DFT results

amorphous InZnO_x (In/Zn = 1/3), O atom (bonded to 4 Zn; 3.10 Å from the defect) at an O vacancy holding one H (charge +1; as H on metal; the missing O was bonded to 1 In and 3 Zn; nearest metals Zn at 1.9 Å, Zn at 1.9 Å, Zn at 2.5 Å, In at 2.7 Å and In at 3.3 Å)
functional: r2SCAN
remark: such values missed their lab check; a learned potential made the glass; the structure isn't a minimum in HSE06
C_Q (e²qQ/h) of ¹⁷O: 1.43 MHz
EFG tensor asymmetry: 0.52

amorphous InGaO_x (In/Ga = 2/1), O atom (bonded to 3 In; 2.67 Å from the defect) at an O vacancy holding two H (charge +2; as one H on metal and a hydroxyl; the missing O was bonded to 3 In and 1 Ga; nearest metals In at 2.1 Å, Ga at 2.1 Å, In at 2.4 Å, In at 2.6 Å and In at 3.3 Å)
functional: HSE06 on r2SCAN geometries
remark: such values missed their lab check; a learned potential made the glass
C_Q (e²qQ/h) of ¹⁷O: 5.12 MHz

amorphous In-Ga-Zn-O (In:Ga:Zn = 5:1:6), O atom (bonded to 2 In and 1 Zn; 3.40 Å from the defect) at an O vacancy holding one H (charge +1; as H on metal; the missing O was bonded to 1 In, 1 Ga and 2 Zn; nearest metals Ga at 1.8 Å, Zn at 2.0 Å, In at 2.1 Å, Zn at 2.7 Å and Zn at 3.0 Å)
functional: HSE06 on r2SCAN geometries
remark: such values missed their lab check; a learned potential made the glass
C_Q (e²qQ/h) of ¹⁷O: 5.27 MHz

amorphous In-Zn oxide (In:Zn = 1:1), O atom (bonded to 3 In and 1 Zn; 2.76 Å from the defect) at interstitial H (charge +1; as a hydroxyl; nearest metals In at 2.5 Å, In at 2.6 Å, In at 2.9 Å, In at 3.2 Å and Zn at 3.2 Å)
functional: LAK on r2SCAN geometries
remark: such values missed their lab check; a learned potential made the glass; includes a lasting rearrangement of the glass
C_Q (e²qQ/h) of ¹⁷O: 1.40 MHz

InGaZnO$_4$ in the amorphous phase, O atom (bonded to 2 In and 1 Ga; 3.97 Å from the defect) at interstitial H (charge -1; as H on metal; nearest metals Zn at 1.7 Å, In at 1.8 Å, Zn at 2.8 Å, In at 2.8 Å and Ga at 2.9 Å)
functional: HSE06 on r2SCAN geometries
remark: such values missed their lab check; a learned potential made the glass; usually not the lowest form at this charge
C_Q (e²qQ/h) of ¹⁷O: 6.04 MHz

amorphous InZnO_x (In/Zn = 1/2), O atom (bonded to 2 In and 2 Zn at 1.99 to 2.23 Å) (the lower in coupling of 2 such), defect-free, quenched sample 1
functional: r2SCAN
remark: such values missed their lab check; a learned potential made the glass
C_Q (e²qQ/h) of ¹⁷O: -1.95 MHz
EFG tensor asymmetry: 0.50

amorphous In-Ga-Zn oxide (In:Ga:Zn = 5:1:3), O atom (bonded to 2 In and 2 Zn; 3.17 Å from the defect) at an O vacancy holding two H (charge +2; as one H on metal and a hydroxyl; the missing O was bonded to 3 In and 1 Zn; nearest metals In at 2.1 Å, In at 2.1 Å, In at 2.6 Å, Zn at 2.7 Å and In at 3.6 Å)
functional: LAK on r2SCAN geometries
remark: such values missed their lab check; a learned potential made the glass; includes a lasting rearrangement of the glass
C_Q (e²qQ/h) of ¹⁷O: -2.15 MHz

amorphous In-Ga-Zn oxide (In:Ga:Zn = 3:1:2), O atom (bonded to 2 In and 1 Zn at 1.93 to 2.13 Å), defect-free, quenched sample 3
functional: LAK on r2SCAN geometries
remark: such values missed their lab check; a learned potential made the glass
C_Q (e²qQ/h) of ¹⁷O: 5.02 MHz

amorphous In-Ga oxide (In:Ga = 1:1), O atom (bonded to 4 In; 3.28 Å from the defect) at an O vacancy (charge 0; the missing O was bonded to 3 In; nearest metals In at 1.8 Å, In at 2.0 Å, In at 2.0 Å, Ga at 3.2 Å and In at 3.6 Å)
functional: HSE06 on r2SCAN geometries
remark: such values missed their lab check; a learned potential made the glass
C_Q (e²qQ/h) of ¹⁷O: 1.79 MHz

amorphous In-Ga-Zn-O (In:Ga:Zn = 3:1:1), O atom (neighbours Ga at 1.80 Å (which has 4 O), Zn at 1.94 Å (4 O), In at 2.12 Å (5 O); 2.45 Å from the defect) at interstitial H (charge -1; as H on metal; nearest metals Ga at 1.6 Å, Ga at 2.1 Å, Ga at 3.1 Å, In at 3.2 Å and In at 3.2 Å)
functional: r2SCAN
remark: such values missed their lab check; a learned potential made the glass; usually not the lowest form at this charge
C_Q (e²qQ/h) of ¹⁷O: 4.07 MHz
EFG tensor asymmetry: 0.60

amorphous In-Ga-Zn-O (In:Ga:Zn = 1:3:6), O atom (bonded to 1 In, 1 Ga and 1 Zn; 3.33 Å from the defect) at an O vacancy (charge 0; the missing O was bonded to 2 In, 1 Ga and 1 Zn; nearest metals Zn at 1.8 Å, In at 1.8 Å, Ga at 2.3 Å, In at 2.6 Å and Zn at 3.3 Å)
functional: LAK on r2SCAN geometries
remark: such values missed their lab check; a learned potential made the glass; it may ionize in a larger cell
C_Q (e²qQ/h) of ¹⁷O: 4.22 MHz

Ga$_2$O$_3$ in the amorphous phase, O atom (neighbours Ga at 1.87 Å (which has 4 O), Ga at 1.88 Å (5 O), Ga at 1.89 Å (4 O); 2.4 Å from the defect) at an O vacancy (charge 0; the missing O was bonded to 4 Ga; nearest metals Ga at 1.5 Å, Ga at 1.8 Å, Ga at 2.3 Å, Ga at 2.3 Å and Ga at 3.4 Å)
functional: LAK on r2SCAN geometries
remark: such values missed their lab check; a learned potential made the glass
C_Q (e²qQ/h) of ¹⁷O: 6.92 MHz
EFG tensor asymmetry: 0.15

amorphous In-Ga-Zn-O (In:Ga:Zn = 2:1:3), O atom (bonded to 1 In, 1 Ga and 1 Zn; 3.04 Å from the defect) at interstitial H (charge -1; as a hydroxyl; nearest metals Zn at 2.4 Å, Zn at 2.5 Å, In at 2.6 Å, In at 2.6 Å and In at 2.7 Å)
functional: LAK on r2SCAN geometries
remark: such values missed their lab check; a learned potential made the glass; metals trap two of the electrons, and in HSE06 such forms are almost never as stable as charge +1; includes a lasting rearrangement of the glass
C_Q (e²qQ/h) of ¹⁷O: -4.98 MHz

amorphous In-Ga oxide (In:Ga = 1:2), O atom (bonded to 3 Ga; 3.25 Å from the defect) at an O vacancy (charge 0; the missing O was bonded to 1 In and 2 Ga; nearest metals Ga at 1.6 Å, Ga at 1.7 Å, In at 2.2 Å, In at 3.3 Å and Ga at 3.5 Å)
functional: r2SCAN
remark: such values missed their lab check; a learned potential made the glass
C_Q (e²qQ/h) of ¹⁷O: 6.28 MHz
EFG tensor asymmetry: 0.22

amorphous In-Ga-Zn oxide (In:Ga:Zn = 3:2:1), O atom (bonded to 3 In and 1 Ga; 3.29 Å from the defect) at an O vacancy (charge 0; the missing O was bonded to 2 In and 1 Ga; nearest metals In at 1.8 Å, In at 2.3 Å, Ga at 2.6 Å, Ga at 3.0 Å and Ga at 3.3 Å)
functional: LAK on r2SCAN geometries
remark: such values missed their lab check; a learned potential made the glass; it may ionize in a larger cell
C_Q (e²qQ/h) of ¹⁷O: 1.86 MHz

amorphous In-Ga-Zn oxide (In:Ga:Zn = 2:2:1), O atom (bonded to 3 Ga; 2.34 Å from the defect) at interstitial H (charge -1; as a hydroxyl; nearest metals Zn at 2.5 Å, Ga at 2.5 Å, In at 2.7 Å, Ga at 2.8 Å and Ga at 2.8 Å)
functional: r2SCAN
remark: such values missed their lab check; a learned potential made the glass; metals trap two of the electrons, and in HSE06 such forms are almost never as stable as charge +1
C_Q (e²qQ/h) of ¹⁷O: 5.81 MHz
EFG tensor asymmetry: 0.40

amorphous In-Ga-Zn-O (In:Ga:Zn = 4:1:1), O atom (bonded to 3 In and 1 Zn at 1.97 to 2.33 Å), defect-free, quenched sample 1
functional: LAK on r2SCAN geometries
remark: such values missed their lab check; a learned potential made the glass
C_Q (e²qQ/h) of ¹⁷O: -3.26 MHz

amorphous In-Ga-Zn-O (In:Ga:Zn = 2:1:1), O atom (bonded to 2 In and 1 Ga at 1.86 to 2.14 Å), defect-free, quenched sample 4
functional: LAK on r2SCAN geometries
remark: such values missed their lab check; a learned potential made the glass
C_Q (e²qQ/h) of ¹⁷O: 5.08 MHz

amorphous In-Ga-Zn oxide (In:Ga:Zn = 1:1:2), O atom (bonded to 1 Ga and 3 Zn; 3.81 Å from the defect) at an O vacancy holding one H (charge +1; as H on metal; the missing O was bonded to 1 In and 2 Zn; nearest metals Zn at 1.8 Å, In at 2.0 Å, Zn at 2.8 Å, Zn at 2.9 Å and Zn at 3.0 Å)
functional: HSE06 on r2SCAN geometries
remark: such values missed their lab check; a learned potential made the glass
C_Q (e²qQ/h) of ¹⁷O: 1.20 MHz

In$_2$O$_3$ in the amorphous phase, O atom (bonded to 3 In; 3.68 Å from the defect) at an O vacancy (charge 0; the missing O was bonded to 3 In; nearest metals In at 1.7 Å, In at 2.1 Å, In at 2.3 Å, In at 3.3 Å and In at 4.0 Å)
functional: HSE06 on r2SCAN geometries
remark: such values missed their lab check; a learned potential made the glass; the structure isn't a minimum in HSE06; it may ionize in a larger cell
C_Q (e²qQ/h) of ¹⁷O: 5.17 MHz

amorphous GaZnO_x (Ga/Zn = 1/1), O atom (bonded to 2 Ga and 1 Zn at 1.86 to 1.96 Å) (the higher in coupling of 2 such), defect-free, quenched sample 1
functional: r2SCAN with semicore states
remark: such values missed their lab check; a learned potential made the glass
C_Q (e²qQ/h) of ¹⁷O: 6.51 MHz

amorphous In-Ga-Zn-O (In:Ga:Zn = 1:2:1), O atom (bonded to 2 In and 1 Ga; 3.69 Å from the defect) at an O vacancy holding one H (charge -1; as H on metal; the missing O was bonded to 2 In and 1 Ga; nearest metals Ga at 1.6 Å, In at 1.9 Å, In at 2.3 Å, In at 3.2 Å and Zn at 3.3 Å)
functional: r2SCAN
remark: such values missed their lab check; a learned potential made the glass; metals trap two of the electrons, and in HSE06 such forms are almost never as stable as charge +1
C_Q (e²qQ/h) of ¹⁷O: 4.75 MHz
EFG tensor asymmetry: 0.27

amorphous InGaO_x (In/Ga = 1/5), O atom (bonded to 1 In and 2 Ga; 3.93 Å from the defect) at interstitial H (charge +1; as a hydroxyl; nearest metals Ga at 2.4 Å, Ga at 2.5 Å, In at 2.7 Å, Ga at 2.8 Å and Ga at 3.0 Å)
functional: HSE06 on r2SCAN geometries
remark: such values missed their lab check; a learned potential made the glass
C_Q (e²qQ/h) of ¹⁷O: 4.19 MHz

amorphous In-Ga-Zn oxide (In:Ga:Zn = 4:2:3), O atom (bonded to 3 In and 1 Zn; 3.27 Å from the defect) at interstitial H (charge +1; as a hydroxyl; nearest metals Zn at 2.4 Å, In at 2.5 Å, Zn at 2.5 Å, In at 2.6 Å and In at 2.6 Å)
functional: r2SCAN
remark: such values missed their lab check; a learned potential made the glass
C_Q (e²qQ/h) of ¹⁷O: 2.72 MHz
EFG tensor asymmetry: 0.55

amorphous In-Ga-Zn oxide (In:Ga:Zn = 1:4:1), O atom (bonded to 2 Ga and 1 Zn; 2.86 Å from the defect) at an O vacancy (charge +2; the missing O was bonded to 1 In and 2 Ga; nearest metals Ga at 2.6 Å, In at 2.7 Å, Ga at 3.1 Å, Ga at 3.3 Å and Zn at 3.4 Å)
functional: r2SCAN
remark: such values missed their lab check; a learned potential made the glass; includes a lasting rearrangement of the glass
C_Q (e²qQ/h) of ¹⁷O: 6.77 MHz
EFG tensor asymmetry: 0.51

amorphous In-Ga-Zn oxide (In:Ga:Zn = 1:3:2), O atom (bonded to 2 Ga and 1 Zn; 3.03 Å from the defect) at an O vacancy (charge 0; the missing O was bonded to 1 In, 1 Ga and 2 Zn; nearest metals Ga at 1.4 Å, Zn at 1.4 Å, In at 2.5 Å, Zn at 2.7 Å and Zn at 3.4 Å)
functional: r2SCAN
remark: such values missed their lab check; a learned potential made the glass
C_Q (e²qQ/h) of ¹⁷O: 4.57 MHz
EFG tensor asymmetry: 0.67

amorphous Ga-Zn oxide (Ga:Zn = 2:1), O atom (bonded to 2 Ga and 1 Zn at 1.81 to 2.00 Å), defect-free, quenched sample 1
functional: r2SCAN
remark: such values missed their lab check; a learned potential made the glass
C_Q (e²qQ/h) of ¹⁷O: 5.20 MHz
EFG tensor asymmetry: 0.69

amorphous In-Ga-Zn-O (In:Ga:Zn = 2:3:1), O atom (bonded to 2 Ga and 2 Zn; 2.64 Å from the defect) at interstitial H (charge -1; as H on metal; nearest metals Zn at 1.6 Å, Ga at 1.9 Å, Zn at 2.3 Å, Ga at 2.8 Å and Ga at 3.0 Å)
functional: HSE06 on r2SCAN geometries
remark: such values missed their lab check; a learned potential made the glass; usually not the lowest form at this charge; the sign means little, as η is near 1
C_Q (e²qQ/h) of ¹⁷O: -1.52 MHz

amorphous InGaO_x (In/Ga = 3/1), O atom (bonded to 2 In and 1 Ga; 2.61 Å from the defect) at interstitial H (charge -1; as H on metal; nearest metals In at 1.8 Å, In at 1.9 Å, Ga at 3.1 Å, In at 3.2 Å and In at 3.4 Å)
functional: HSE06 on r2SCAN geometries
remark: such values missed their lab check; a learned potential made the glass; usually not the lowest form at this charge; includes a lasting rearrangement of the glass
C_Q (e²qQ/h) of ¹⁷O: 3.70 MHz